Computed values

formula & space group & system & theory & remark & result \\
\hline
Hf$_{6}$PdCu & C2/m & - & HSE & - & density of electronic states g(E) within roughly 0.4 eV on either side of the Fermi level 0.727 states/eV per atom \\
Fe$_{11}$Si$_{5}$ & Pm$\bar{3}$m & silicon-site silver (site 1 of 3), sublattice concentration 1/10 & GGA-PBEsol & doubtful & total magnetic moment per cell 28.14 μ_B \\
La$_{2}$Si$_{2}$O$_{7}$ & P1 & oxygen-site nitrogen (site 11 of 14), sublattice concentration 1/28 & r²SCAN & - & total magnetic moment per cell 1 μ_B \\
CsSnFBr$_{2}$ & P$\bar{1}$ & neutral missing cesium atom, 30-atom supercell, referenced to the pure elements & r²SCAN & - & E$_{form}$ 4.44 eV \\
HfCo$_{2}$P$_{2}$ & P$\bar{3}$m1 & (10$\bar{1}$1) surface, film thickness 13.9 Å & r²SCAN & - & calculated E$_{g}$ 0.00 eV \\
SrZrAs$_{2}$O$_{8}$ & C2/m & - & HSE & - & calculated widest gap in the density of states around E$_{F}$ 5.467 eV; calculated occupied-unoccupied gap 5.467 eV \\
Ruddlesden-Popper Ba$_{2}$SnO$_{4}$ & I4/mmm & - & N12 & - & calculated widest gap in the density of states around E$_{F}$ 2.880 eV; calculated occupied-unoccupied gap 2.880 eV \\
TiTa$_{5}$Al$_{2}$C$_{4}$ & P3m1 & aluminum-site silicon (next to 6 Al and 6 Ta), sublattice concentration 1/8 & r²SCAN & - & a-axis length 3.096 angstrom; length of lattice vector c 18.91 angstrom; average distance from the dopant site to its 12 nearest neighbors 2.945 angstrom; relative change in volume per atom -0.548 % \\
Ni$_{5}$GeSi & P4/mmm & - & r²SCAN & - & density of electronic states g(E) within roughly 0.4 eV on either side of the Fermi level 0.448 states/eV per atom \\
AcZnAsO & P4/nmm & - & HSE & - & calculated E$_{g}$ 1.20 eV \\
VPt$_{4}$S$_{3}$Se$_{7}$ & Cm & atomically thin sheet, 1 monolayer & HSE06+D3(BJ) & - & highest spin magnetic moment among all atomic sites 1.309 μ_B \\
orthorhombic ZnSiN$_{2}$ & Pna2$_{1}$ & zinc-site cobalt, sublattice concentration 1/8 & r2SCAN+rVV10 & - & total magnetic moment per cell 3 μ_B; highest spin magnetic moment among all atomic sites 2.435 μ_B \\
Cr$_{3}$Pt$_{5}$ & Cmmm & - & PBEsol+SOC & - & calculated E$_{g}$ 0.00 eV \\
V$_{5}$BGe$_{3}$ & P6$_{3}$/mcm & - & HSE & - & density of electronic states g(E) within roughly 0.4 eV on either side of the Fermi level 0.468 states/eV per atom \\
MgGaAlSe2Te2 & P1 & S substituting for Se (site 2 of 2), 25% S & r²SCAN & - & calculated widest gap in the density of states around E$_{F}$ 2.204 eV; calculated occupied-unoccupied gap 2.204 eV \\
KGdS2 & R-3m & (11-20) surface, 6.1 Å film & HSE & doubtful: it includes the strain energy of another functional's geometry & surface energy γ 0.79 J m⁻² \\